Computed values

Formula  Symmetry  Case  expt.  Method  Enthalpy of formation [eV/atom]
Mg3VO4  Pm-3m  -  -  r2SCAN+U  -2.80
CsRbSc₆In₆N₂O₄F₄₀  Pm  -  -  DFT (r2SCAN)  -3.10
RuAu₂Se₃  P6₃/mmc  -  -  r2SCAN+rVV10  0.04
Y₂O₃  R3̄c  non-spin-polarized  Y2O3 (Ia-3): formation enthalpy = -1900 kJ/mol (298 K)  r2SCAN+U  -3.91
CuYBaO₃  Pbcm  -  -  DFT (r2SCAN)  -2.67
MgNiO₄B  Pnma  -  -  r2SCAN+U  -2.22
TaNiB  P-62m  -  -  DFT (r2SCAN)  -0.60
BaMnCrO6  P63mc  -  -  r2SCAN+U  -1.95
MgBa₃Te₄  Pnma  -  -  DFT (r2SCAN)  -1.80
Be₂Fe₁₀Sc₅Y  Imm2  -  -  DFT (r2SCAN)  -0.09
WFe4B2P  I4/mcm  -  -  DFT (r2SCAN)  -0.16
SnGeS3  P21/m  -  -  rev-vdW-DF2  -0.40
TiV3C4  R-3m  -  -  DFT (r2SCAN)  -0.65
Al₂CoSi  C2/m  -  -  DFT (r2SCAN)  -0.14
VCa₂O₄F  P2₁/c  -  -  DFT (r2SCAN)  -3.32
In₃SbS₄  Pnma  -  -  r2SCAN+rVV10  -0.61
Cr₂CuO₄  Pnma  -  Cr2CuO4 (tetragonal, I41/amd): formation enthalpy = -1293.3 kJ/mol, or -1.9149 eV/atom (298 K)  r2SCAN+U  -1.92
RhCoSbAs₃  P2₁/c  non-spin-polarized  -  r2SCAN+rVV10  -0.40
Cu5GaO4  P4/mmm  -  -  DFT (r2SCAN)  -0.60
AlFeTi  Imma  -  -  DFT (r2SCAN)  -0.34
Ga₃ZnON₃  P1  -  -  r2SCAN+rVV10  -0.92
Sn₅Ge₄  C2/m  -  -  DFT (r2SCAN)  0.03
Al₂₄CrTi₇  P4/mmm  -  -  DFT (r2SCAN)  -0.39
Zn₂PdCo₂  P4/nmm  -  -  DFT (r2SCAN)  -0.21
ErEuCe₃N₅  P1̄  -  -  DFT (r2SCAN)  -1.69
Ge₂MoS₇  P2₁/m  -  -  r2SCAN+rVV10  -0.37
Ba3Ni2O5  Cmce  -  -  r2SCAN+U  -2.09
NH₄CrCl₃  Pnma  -  -  r2SCAN+rVV10  -0.96
SrGeO₂  Cmcm  -  -  DFT (r2SCAN)  -2.15
PdNi₃Sb₃  P6₃mc  -  -  DFT (r2SCAN)  -0.19
CoSi  Pnma  -  CoSi (P213): formation enthalpy = -100 kJ/mol, or -0.52 eV/atom (298 K)  DFT (r2SCAN)  -0.43
Bi₂Ir₃Ta₃  P2₁/c  -  -  r2SCAN+rVV10  -0.42